DFT results

formula	space group	case	functional	remark	result
ZnCdHg₂S₄	P4̄2m, no. 111	-	Stillinger-Weber (force field)	-	K0 67 GPa
hafnium zirconate	P2₁, no. 4	(001) slab, film 15.6 angstroms in thickness	DFT (PBEsol)	doubtful	calculated direct gap Eg,dir 3.031 eV
Sn₂BiNbO₆	R3, no. 146	free-standing 2D crystal, 1 monolayer	MS2	-	hole eff. mass (directional harmonic avg.) 2.134 mₑ
TiSnS₃Se	P3m1, no. 156	neutral Se vacancy defect, 24-atom supercell, referenced to the pure elements	DFT-LDA	doubtful: it includes the strain energy of another functional's geometry	defect formation enthalpy ΔHf 1.2 eV